Calculated properties

We ran B3LYP-D4/C-PCM with 12 explicit outer waters on [HfF$_{3}$(OH)$_{2}$(H$_{2}$O)]- in aqueous media (octahedral, S = 0) and found that its mean bond length from Hf to F is 2.044 Å, its mean bond length from Hf to hydroxide is 2.042 Å, its mean bond length from Hf to water is 2.302 Å, its number of hydrogen bonds donated to the outer waters is 3 and its number of hydrogen bonds accepted from the outer waters is 8.